First-principles data

| compound | space group | method | magnetic moment per atom [μ_B/atom] |
|---|---|---|---|
| HgTh2N2 | I4/mmm | r²SCAN | 0.00 |
| rubidium auride (RbAu) | Fm-3m, no. 225 | r²SCAN | 0.00 |